Calculated properties

According to r2SCAN, interstitial boron at the basal 90° Shockley partial with an carbon core in silicon carbide in No. 186 (4H polytype, Burgers vector 1/3⟨1-100⟩, line along ⟨11-20⟩, glide plane (0001), core structure: glide set, with the single-period reconstruction, one defect per 12.3 Å of line) (remark: this method missed its lab check in Si; the clean core has a lower form, which was corrected for) has a dislocation binding energy with the Fermi level at the middle of the band gap, positive if attractive, defect charge +1 in the bulk and -1 at the dislocation core of 5.29 eV, a binding energy to the dislocation in charge state +1 (positive = attractive) of 4.84 eV, a binding energy to the dislocation in charge state 0 (positive = attractive) of 6.21 eV and a binding energy to the dislocation in charge state -1 (positive = attractive) of 7.00 eV.

At the r2SCAN level, Cu substituting for Al at the P core of a 30° Shockley partial in aluminum phosphide in No. 216 (Burgers vector 1/6⟨112⟩, line along ⟨110⟩, glide plane (111), core structure: glide set, with its core atoms paired along the line, one defect per 15.5 Å of line) (remark: this method missed its lab check in Si; includes the potential of a charged line, which depends on the cell) shows a segregation energy to the dislocation with EF at VBM + 1.04 eV, sign chosen so that positive means attraction of 0.95 eV and a segregation energy to the dislocation with EF at VBM + 1.38 eV, sign chosen so that positive means attraction of 0.77 eV.

According to HSE06 on r2SCAN geometries, O on N's site at the perfect basal screw dislocation in AlN in P63mc (Burgers vector 1/3⟨11-20⟩, line along ⟨11-20⟩, core structure: shuffle set, in the middle of a six-membered ring, one defect per 12.4 Å of line) (remark: the same calculation in r2SCAN missed its lab check in Si) has a segregation energy to the dislocation with EF at VBM + 0.27 eV, sign chosen so that positive means attraction of 0.59 eV and a segregation energy to the dislocation with EF at VBM + 5.28 eV, sign chosen so that positive means attraction of 2.82 eV.

At the r2SCAN level, Cr on Ge's site at the Lomer edge dislocation in Ge in Fd-3m (Burgers vector 1/2⟨110⟩, line along ⟨110⟩, glide plane (001), core structure: 5/7 ring, one defect per 16.1 Å of line) (remark: this method missed its lab check in Si; the clean dislocation would itself be charged; the crystal between the cell's cores is strongly sheared) shows a binding energy to the dislocation, positive if they attract, Fermi level 12% of the way up the gap, charge -2 at the core and 0 in the bulk of 0.73 eV.

According to r2SCAN, interstitial V at the Frank partial of interstitial type in Si in Fd-3m (Burgers vector 1/3⟨111⟩, line along ⟨110⟩, fault plane (111), core structure: 5/7 ring, with every atom fourfold, one defect per 15.4 Å of line) (remark: this method missed its lab check) has a segregation energy to the dislocation with EF at VBM + 0.16 eV, sign chosen so that positive means attraction of 0.42 eV and a segregation energy to the dislocation with EF at VBM + 0.42 eV, sign chosen so that positive means attraction of 0.64 eV.

At the HSE06 on r2SCAN geometries level, interstitial Zn at the core of the 30° Shockley partial dislocation with P core atoms in gallium phosphide in No. 216 (Burgers vector 1/6⟨112⟩, line along ⟨110⟩, glide plane (111), core structure: glide set, with its core atoms paired along the line, one defect per 15.4 Å of line) (remark: the same calculation in r2SCAN missed its lab check in Si) shows a dislocation binding energy with the Fermi level at the middle of the band gap, positive if attractive, defect charge +2 in the bulk and 0 at the dislocation core of 2.51 eV and a binding energy to the dislocation in charge state 0 (positive = attractive) of 2.80 eV.

According to HSE06 on r2SCAN geometries, a vacancy on the Ga sublattice at the As core of the vacancy-type Frank partial in gallium arsenide in No. 216 (b = 1/3⟨111⟩, ξ = ⟨110⟩, SF plane (111), best core geometry from the search, supercell length 16.0 Å per defect along the line) (remark: the same calculation in r2SCAN missed its lab check in Si; includes the potential of a charged line, which depends on the cell; may include the metastable core's own relaxation) has a dislocation binding energy with the Fermi level at the middle of the band gap, positive if attractive, defect charge -2 in the bulk and -1 at the dislocation core of 2.81 eV, a binding energy to the dislocation in charge state -1 (positive = attractive) of 3.09 eV and a binding energy to the dislocation in charge state -3 (positive = attractive) of 1.93 eV.

At the r2SCAN level, Sb-on-Al substitution in the Sb core of the 30° partial dislocation (Shockley type) in aluminum antimonide in No. 216 (Burgers vector 1/6⟨112⟩, line along ⟨110⟩, glide plane (111), core structure: glide set, with its core atoms paired along the line, one defect per 17.5 Å of line) (remark: this method missed its lab check in Si) shows a binding energy to the dislocation in charge state 0 (positive = attractive) of 0.81 eV.

According to HSE06 on r2SCAN geometries, C-site Ge impurity at the 30-degree Shockley partial dislocation in carbon in No. 227 (Burgers vector 1/6⟨112⟩, line along ⟨110⟩, glide plane (111), core structure: glide set, with its core atoms paired along the line, one defect per 10.1 Å of line) (remark: the same calculation in r2SCAN missed its lab check in Si) has a segregation energy to the dislocation with EF at VBM + 0.07 eV, sign chosen so that positive means attraction of 2.14 eV and a segregation energy to the dislocation with EF at VBM + 5.13 eV, sign chosen so that positive means attraction of 3.84 eV.

According to HSE06 on r2SCAN geometries, In on B's site at the As core of the 90° Shockley partial in BAs in F-43m (Burgers vector 1/6⟨112⟩, line along ⟨110⟩, glide plane (111), core structure: glide set, with the double-period reconstruction, one defect per 13.5 Å of line) (remark: the same calculation in r2SCAN missed its lab check in Si; the core shifts or is rebuilt, so it depends on the defects' spacing; includes the potential of a charged line, which depends on the cell) has a binding energy to the dislocation, positive if they attract, Fermi level 46% of the way up the gap, charge -2 at the core and 0 in the bulk of 2.00 eV.

According to RPBE on PBEsol geometries, Ge on Nb's site at the 1/2⟨111⟩ edge dislocation in Nb in Im-3m (Burgers vector 1/2⟨111⟩, line along ⟨112⟩, glide plane (110), one defect per 8.0 Å of line) (remark: the same calculation in r2SCAN missed its lab check in other metals) has an Eb to the dislocation, positive if attractive of 0.56 eV.

At the r2SCAN level, interstitial Li at the core of the 90° Shockley partial dislocation with P core atoms in indium phosphide in No. 216 (Burgers vector 1/6⟨112⟩, line along ⟨110⟩, glide plane (111), core structure: glide set, with the double-period reconstruction, one defect per 16.7 Å of line) (remark: this method missed its lab check in Si; only the best place tried, as it's hardly bound or is repelled; includes the potential of a charged line, which depends on the cell) shows a binding energy to the dislocation in charge state +1 (positive = attractive) of -0.10 eV.

According to RPBE on PBEsol geometries, Co_Ta at a ⟨100⟩-type edge dislocation in tantalum in No. 229 (b = ⟨100⟩, line direction ⟨011⟩, slip plane (011), defect spacing of 9.3 Å along the line) (remark: the same calculation in r2SCAN missed its lab check) has an Eb to the dislocation, positive if attractive of 1.66 eV.

According to HSE06 on r2SCAN geometries, substitutional Cd on the Ga site at a mixed-type threading dislocation with b = a + c in gallium nitride in No. 186 (b = (1/3)⟨11-23⟩, u = [0001], gliding on (1-100), lowest-energy core of those found, linear defect density 1/(10.4 Å)) (remark: the same calculation in r2SCAN missed its lab check in Si; may not be converged with the cell's size; the clean core glided as it trapped holes) has a segregation energy to the dislocation with EF at VBM + 1 eV, sign chosen so that positive means attraction of 2.24 eV and a segregation energy to the dislocation with EF at VBM + 2.79 eV, sign chosen so that positive means attraction of 1.84 eV.

According to RPBE on PBEsol geometries, the H interstitial at a ⟨100⟩ edge dislocation in molybdenum in No. 229 (b = ⟨100⟩, line direction ⟨011⟩, slip plane (011), defect spacing of 8.9 Å along the line) (remark: the same calculation in r2SCAN missed its lab check in other metals) has an Eb to the dislocation, positive if attractive of 1.05 eV.

At the HSE06 on r2SCAN geometries level, Mg substituting for Ga at the Sb core of a 30° Shockley partial in gallium antimonide in No. 216 (Burgers vector 1/6⟨112⟩, line along ⟨110⟩, glide plane (111), core structure: glide set, with its core atoms paired along the line, one defect per 17.3 Å of line) (remark: the same calculation in r2SCAN missed its lab check in Si; includes the potential of a charged line, which depends on the cell; an electronic state is unsure) shows a segregation energy to the dislocation with EF at VBM + 0.1 eV, sign chosen so that positive means attraction of 0.48 eV and a segregation energy to the dislocation with EF at VBM + 0.65 eV, sign chosen so that positive means attraction of 0.48 eV.

According to RPBE on PBEsol geometries, interstitial N at the 1/2⟨110⟩ 60° dislocation in Pt in Fm-3m (Burgers vector 1/2⟨110⟩, line along ⟨110⟩, glide plane (111), one defect per 8.3 Å of line) (remark: the same calculation in r2SCAN missed its lab check in other metals) has an Eb to the dislocation, positive if attractive of 0.72 eV.

According to HSE06 on r2SCAN geometries, Cu substituting for Zn at the Se core of a 30° Shockley partial in zinc selenide in No. 216 (b = (1/6)⟨112⟩, line along ⟨110⟩, gliding on (111), most stable core structure found, 16.0 Å of dislocation line per defect) (remark: the same calculation in r2SCAN missed its lab check in Si; the core shifts or is rebuilt, so it depends on the defects' spacing) has a binding energy to the dislocation in charge state 0 (positive = attractive) of 0.44 eV.

According to r2SCAN on PBEsol geometries, Ag_W at a ⟨100⟩-type edge dislocation in tungsten in No. 229 (b = ⟨100⟩, line direction ⟨011⟩, slip plane (011), defect spacing of 8.9 Å along the line) (remark: this method missed its lab check) has an Eb to the dislocation, positive if attractive of 1.76 eV.

According to HSE06 on r2SCAN geometries, Na substituting for Zn at the Te core of a 30° Shockley partial in zinc telluride in No. 216 (b = (1/6)⟨112⟩, line along ⟨110⟩, gliding on (111), most stable core structure found, 17.3 Å of dislocation line per defect) (remark: the same calculation in r2SCAN missed its lab check in Si; the core shifts or is rebuilt, so it depends on the defects' spacing; includes the potential of a charged line, which depends on the cell) has a segregation energy to the dislocation with EF at VBM + 0.5 eV, sign chosen so that positive means attraction of 1.59 eV and a segregation energy to the dislocation with EF at VBM + 2.08 eV, sign chosen so that positive means attraction of 0.23 eV.

According to PBEsol, Al_Zr at an edge ⟨a⟩ dislocation with a prismatic glide plane in zirconium in No. 194 (b = 1/3⟨11-20⟩, ξ ∥ [0001], gliding on (1-100), periodic images of the defect 10.2 Å apart along the line) (remark: the same calculation in r2SCAN missed its lab check in other metals) has an Eb to the dislocation, positive if attractive of 0.24 eV.

According to r2SCAN, interstitial Cu at the Cd core of the 30° Shockley partial in CdTe in F-43m (Burgers vector 1/6⟨112⟩, line along ⟨110⟩, glide plane (111), core structure: glide set, unreconstructed, one defect per 18.5 Å of line) (remark: this method missed its lab check in Si; includes the potential of a charged line, which depends on the cell) has a binding energy to the dislocation in charge state +1 (positive = attractive) of 0.09 eV.